We ran PBEsol on rutile VO2 and found that its density of states within about 0.2 eV of the Fermi level is 0.507 states/eV per atom, its spin polarisation near the Fermi level is 82.89 % and its largest spin moment on one atom is 1.016 μB.
We ran PBEsol on the Hf-Ga-Sn compound Hf5GaSn3 (P63/mcm, hexagonal) (-1% [1-100] uniaxial strain) and found that its density of states within about 0.4 eV of the Fermi level is 0.550 states/eV per atom, its energy relative to the unstrained cell is 1.340 meV/atom and its uniaxial stress, positive in tension is -2.103 GPa.